DFT results

formula, space group, system, theory, remark, result, experiment
RbNaHI, P4mm, "(110) surface, 6.1 Å film", PBE+D3(BJ), -, ionization potential 4.58 eV, -
K2S3, Cmc21, "(100) surface, 7.1 Å film", PBE0@PBE, -, CBM depth below vacuum 2.21 eV, -
C54 titanium disilicide, -, "(001) surface, 10.6 Å thick", PBEsol, -, mean nearest-neighbour distance 2.509 Å; slab thickness between the outermost nuclei 8.514 Å; min. internuclear distance 2.485 Å, -
Ga3AsSb2, "P3m1, No. 156", "(11-20) surface, 8.6 Å thick", revPBE, -, calculated minimum direct band gap 0.997 eV, -
Ge2SbAuTe5, "P3m1, No. 156", -, r²SCAN, doubtful: it includes the strain energy of another functional's geometry, enthalpy of formation 0.00 eV atom⁻¹, -
RuCuAl4, "R-3m, No. 166", "(11-20) surface, 4.1 Å thick", PBEsol, -, mean nearest-neighbour distance 2.440 Å; slab thickness between the outermost nuclei 2.130 Å; min. internuclear distance 2.402 Å, -
Pt2Pd2GeSi3, "Pm, No. 6", "gallium-on-germanium substitution, substituted fraction x = 1/4", PET-OMat-S (machine-learned potential), -, substitution energy -0.53 eV, -
Al2Ru, "Fm-3m, No. 225", "(110) surface, 8.2 Å thick", PET-OMat-S (machine-learned potential), -, E_surf 1.35 J m⁻², -
SiO2, I41/amd, "(100) surface, 3.5 Å film", r²SCAN, -, CBM depth below vacuum 2.55 eV, "SiO2 (amorphous): electron affinity 0.9 eV (300 K, approximate)"
B1 aluminum arsenide, -, "(001) surface, 10.5 Å thick", r2SCAN+D4, -, E_vac − E_F 4.96 eV, -
NbWMo, "Fmm2, No. 42", "(010) surface, 11.2 Å thick", LDA, -, mean nearest-neighbour distance 2.687 Å; slab thickness between the outermost nuclei 9.011 Å; min. internuclear distance 2.651 Å, -
NaGeN, "P6_3mc, No. 186", "(11-20) surface, 9.3 Å thick", PBE+D3, doubtful: it includes the strain energy of another functional's geometry, E_surf 0.99 J m⁻², -